Computed values

* SrMgPd2 (space group R-3m), (11-20) surface, 9.0 Å film: N12 calculated bandgap 0.0 eV
* tetragonal NbIr5Ga4 (space group #123): DFT-r2SCAN atomic volume 14 Å3/atom
* Ir2ZnGa (space group Fm-3m), In substituting for Ga, 1 in 8: DFT-r2SCAN length of lattice vector a 6.046 Å, mean dopant-site bond length (CN = 8) 2.688 Å, relative change in mean atomic volume 1.467 %
* V2Mo2Al3 (space group R-3m), W substituting for Mo, 1 in 8: DFT-r2SCAN substitution energy 0.3 eV
* monoclinic Cs2AlGaH4 (space group #6): DFT-PBEsol atomic volume 22 Å3/atom
* rhombohedral V3Ru4Zn (space group #166), (11-20) slab, 8.4-Å-thick slab: DFT-r2SCAN calculated bandgap 0.0 eV
* rhombohedral Y2TeS (space group #160), (11-20) slab, 9.9-Å-thick slab: MACE-MPA-0 (machine-learned potential) surface energy 0.8 J/m^2
* Sn6Si5C (space group Cm): MS-PBEl (remark: doubtful: it includes the strain energy of another functional's geometry) ΔE_f 0.4 eV per atom
* monoclinic YAgS2 (space group #12): DFT-r2SCAN ΔE_f -1.6 eV per atom
* tetragonal Be12Nb (space group #139), V_Be[0] (14-fold site), 52-atom supercell: DFT-HSE06 average DOS within approximately ±0.4 eV of the Fermi level 0.180 states/eV per atom
* hexagonal SrPdIn (space group #189), (10-10) slab, 19.6-Å-thick slab: HISS E_vac − E_F 2.5 eV
* orthorhombic AuAg3 (space group #62): rMS-RPBEl average DOS within approximately ±0.4 eV of the Fermi level 0.252 states/eV per atom
* tetragonal Rh5PdSe8 (space group #119), Se_Rh[0] (6-fold site), supercell size: 28 atoms, reference: pure elements: r2SCAN+SOC (remark: doubtful: it includes the strain energy of another functional's geometry) E_form 2.1 eV
* AgRh3NiPt4 (space group Fmm2): r2SCAN+rVV10 (remark: doubtful: it includes the strain energy of another functional's geometry) mixing energy relative to AgRh3Pt5 and AgRh3Ni5 in the Fmm2 structure -27.94 meV/atom
* hexagonal BaCu2Si (space group #194), (11-20) slab, 10.3-Å-thick slab: DFT-r2SCAN E_vac − E_F 2.8 eV
* Fe5Al4Si (space group P4/mmm): PBEsol+DMFT largest long-lived d-shell local moment in the paramagnetic state 0.576 μB, max. instantaneous d moment 1.718 μB, quasiparticle mass enhancement factor m*/m_b 1.607
* MnFeSn4 (space group I422), Re substituting for Mn, 1 in 4: DFT-r2SCAN substitution energy 0.3 eV
* tetragonal CaCu4Si3 (space group #123), V_Si[0] (5-fold site), 32-atom supercell: r2SCAN+D3(BJ) average DOS within approximately ±0.4 eV of the Fermi level 0.338 states/eV per atom
* Zn4TeSe3 (space group R-3m): rVV10 ΔE_f -0.5 eV per atom
* Hf4O (space group Fdd2), (110) surface, 14.9 Å film: DFT-HSE06 calculated bandgap 0.0 eV
* tetragonal Sc5Ag4Zn (space group #123), (101) slab, 13.2-Å-thick slab: DFT-r2SCAN nearest-neighbor distance averaged over all atoms 2.867 Å, slab thickness d between the centres of the outermost atoms 12.54 Å, separation of the closest pair of atoms 2.767 Å
* Zr2TaC2N (space group P3m1): SevenNet-0 (machine-learned potential) atomic volume 12 Å3/atom
* double perovskite Sr2GaTaO6 (space group #225), P_O, 1/18 substitution: DFT-PBEsol (remark: doubtful: the cell isn't fully relaxed) substitution energy 7.2 eV
* tetragonal ReOCl4 (space group #79): rVV10 (remark: doubtful) calculated width of the largest electronic gap close to E_F 0.586 eV